Computed values

* monoclinic Ag$_2$HgGeTe$_2$S$_2$ (space group C2, monoclinic): r²SCAN+rVV10 density 6.34 g/cm³, energy above competing phases 47 meV/atom, cohesive energy 2.96 eV/atom
* orthorhombic TiAlGe (space group Cmcm, orthorhombic): r2SCAN meta-GGA density 5.20 g/cm³, energy above competing phases 46 meV/atom, cohesive energy 4.50 eV/atom, states at Fermi level 0.39 per eV per atom
* Au3 In2 Pr1 (space group P6_3/mmc): DFT (PBEsol) density 12.43 g/cm³, energy above competing phases -1 meV/atom, states at Fermi level 0.30 per eV per atom
* orthorhombic B$_2$CN (space group Amm2, orthorhombic): r2SCAN meta-GGA density 1.91 g/cm³, energy above competing phases 407 meV/atom, cohesive energy 6.52 eV/atom, states at Fermi level 0.27 per eV per atom
* SrNiC2 (space group P41): r2SCAN meta-GGA density 5.11 g/cm³, energy above competing phases -56 meV/atom, cohesive energy 5.62 eV/atom
* monoclinic CuGeSiAsTe (space group P2$_1$/c, monoclinic): r2SCAN meta-GGA density 5.01 g/cm³, energy above competing phases 72 meV/atom, cohesive energy 3.55 eV/atom, states at Fermi level 0.12 per eV per atom
* tetragonal Y$_5$Pt$_4$AuSnSb$_4$ (space group I-4, tetragonal): r2SCAN meta-GGA density 9.31 g/cm³, cohesive energy 5.28 eV/atom
* Nb2V4O9 (space group P-3c1): r²SCAN+U density 5.40 g/cm³, energy above competing phases 31 meV/atom
* tetragonal CdSb$_2$ (space group I4$_1$22, tetragonal): r²SCAN+rVV10 density 6.26 g/cm³, energy above competing phases 20 meV/atom, cohesive energy 2.32 eV/atom
* rhombohedral CsRbCd$_2$Br$_6$ (space group R32, rhombohedral): r²SCAN+rVV10 density 4.70 g/cm³, energy above competing phases 30 meV/atom, cohesive energy 2.77 eV/atom
* FeCoNi2 (space group P4/mmm): r2SCAN meta-GGA density 8.83 g/cm³, energy above competing phases 22 meV/atom, states at Fermi level 0.59 per eV per atom
* hexagonal AuVS$_2$ (space group P6$_3$/mmc, hexagonal): r2SCAN meta-GGA density 7.55 g/cm³, energy above competing phases -20 meV/atom, cohesive energy 4.34 eV/atom
* cubic SiBC$_2$ (space group F-43m, cubic): r2SCAN meta-GGA density 1.71 g/cm³, energy above competing phases 728 meV/atom, cohesive energy 5.98 eV/atom
* trigonal ordered Ge$_{0.75}$Si$_{0.25}$O$_2$ (space group P3$_2$21, trigonal): r2SCAN meta-GGA density 3.88 g/cm³, energy above competing phases 51 meV/atom, cohesive energy 5.32 eV/atom
* orthorhombic ordered Hf$_{0.5}$Zr$_{0.5}$Au$_3$ (space group Pmm2, orthorhombic): revTPSS density 17.06 g/cm³, states at Fermi level 0.46 per eV per atom
* monoclinic LiAlW$_2$O$_8$ (space group Cm, monoclinic): r²SCAN+U density 6.21 g/cm³, energy above competing phases 38 meV/atom